First-principles data

1. rock-salt HfC (Fm-3m), (001) surface, 9.3 Å film: LDA (remark: doubtful: it includes the strain energy of another functional's geometry) specific surface energy 2.2 J/m²; vs experiment: HfC (phase not stated): mean surface energy 1.825 J/m² (1773 K, multiphase equilibrium)
2. (010)-oriented B2 Mo2 Ni1 surface (Immm), film thickness 6.7 Å: r2SCAN (remark: doubtful: it includes the strain energy of another functional's geometry) specific surface energy 3.2 J/m²
3. (0001)-oriented Co9 Mo1 Ta2 surface (R-3m), film thickness 6.1 Å: r2SCAN (remark: doubtful: it includes the strain energy of another functional's geometry) specific surface energy 3.0 J/m²
4. (010)-oriented ordered Sn0.5Ge0.5O2 surface (Cmmm), film thickness 9.8 Å: PBE (remark: doubtful: it includes the strain energy of another functional's geometry) specific surface energy 1.0 J/m²